Calculated properties

Formula, Space group, Functional, Result
ZrTi2Sb, Cmcm, DFT-r2SCAN, plasma frequency 3.11 eV; rms Fermi velocity 3.76 ×10⁵ m/s; resistivity times mean free path 20.3 ×10⁻¹⁶ Ω m²; lowest plasma frequency 1.86 eV; highest plasma frequency 3.59 eV; resistivity times mean free path along best axis 15.8 ×10⁻¹⁶ Ω m²
TiFeAl2, F-43m, DFT-r2SCAN, plasma frequency 1.60 eV; rms Fermi velocity 2.98 ×10⁵ m/s; resistivity times mean free path 58.1 ×10⁻¹⁶ Ω m²
MgZrZnAl, No. 47, DFT-r2SCAN, plasma frequency 4.53 eV; rms Fermi velocity 6.37 ×10⁵ m/s; resistivity times mean free path 16.5 ×10⁻¹⁶ Ω m²; lowest plasma frequency 3.90 eV; highest plasma frequency 4.89 eV; resistivity times mean free path along best axis 14.7 ×10⁻¹⁶ Ω m²
SrPt2SnSi, No. 129, DFT-r2SCAN, plasma frequency 4.81 eV; rms Fermi velocity 6.57 ×10⁵ m/s; resistivity times mean free path 14.7 ×10⁻¹⁶ Ω m²; lowest plasma frequency 3.20 eV; highest plasma frequency 5.44 eV; resistivity times mean free path along best axis 11.2 ×10⁻¹⁶ Ω m²
Y2Ni4GeSb3, P-4m2, DFT-r2SCAN, plasma frequency 3.93 eV; rms Fermi velocity 4.70 ×10⁵ m/s; resistivity times mean free path 16.2 ×10⁻¹⁶ Ω m²; lowest plasma frequency 3.00 eV; highest plasma frequency 4.32 eV; resistivity times mean free path along best axis 13.6 ×10⁻¹⁶ Ω m²
Sc4HfAg3, No. 123, DFT-r2SCAN, plasma frequency 3.74 eV; rms Fermi velocity 3.56 ×10⁵ m/s; resistivity times mean free path 13.7 ×10⁻¹⁶ Ω m²; lowest plasma frequency 2.29 eV; highest plasma frequency 4.28 eV; resistivity times mean free path along best axis 10.9 ×10⁻¹⁶ Ω m²
Li2ZnGe, P63/mmc, DFT-r2SCAN, plasma frequency 2.71 eV; rms Fermi velocity 7.35 ×10⁵ m/s; resistivity times mean free path 50.4 ×10⁻¹⁶ Ω m²; lowest plasma frequency 1.59 eV; highest plasma frequency 3.12 eV; resistivity times mean free path along best axis 37.6 ×10⁻¹⁶ Ω m²
SmCoGa2, No. 65, DFT-r2SCAN, plasma frequency 1.87 eV; rms Fermi velocity 2.14 ×10⁵ m/s; resistivity times mean free path 33.4 ×10⁻¹⁶ Ω m²; lowest plasma frequency 1.33 eV; highest plasma frequency 2.48 eV; resistivity times mean free path along best axis 20.0 ×10⁻¹⁶ Ω m²
Zr6NiSb2, P-62m, DFT-r2SCAN, plasma frequency 3.09 eV; rms Fermi velocity 3.22 ×10⁵ m/s; resistivity times mean free path 17.5 ×10⁻¹⁶ Ω m²; lowest plasma frequency 1.65 eV; highest plasma frequency 4.83 eV; resistivity times mean free path along best axis 7.37 ×10⁻¹⁶ Ω m²
V6IrAl, No. 200, DFT-r2SCAN, plasma frequency 3.00 eV; rms Fermi velocity 2.30 ×10⁵ m/s; resistivity times mean free path 14.3 ×10⁻¹⁶ Ω m²
Y3MnNi8, No. 160, DFT-r2SCAN, plasma frequency 2.76 eV; rms Fermi velocity 2.74 ×10⁵ m/s; resistivity times mean free path 19.1 ×10⁻¹⁶ Ω m²; lowest plasma frequency 2.72 eV; highest plasma frequency 2.78 eV; resistivity times mean free path along best axis 18.8 ×10⁻¹⁶ Ω m²
Y6InP2Se3, C2/m, DFT-r2SCAN, plasma frequency 2.98 eV; rms Fermi velocity 5.29 ×10⁵ m/s; resistivity times mean free path 31.0 ×10⁻¹⁶ Ω m²; lowest plasma frequency 2.65 eV; highest plasma frequency 3.13 eV; resistivity times mean free path along best axis 28.4 ×10⁻¹⁶ Ω m²